Computed values

Crystal & Symmetry & System & Functional & Remark & Mean density of states in a window of roughly ±0.2 eV centred on EF [states/eV per atom] \\
\hline
CoCa₈ & Fm-3m & under uniaxial strain of +1.5% in the [110] direction, other dimensions fixed & vdW-DF-C09 & doubtful & 0.687 \\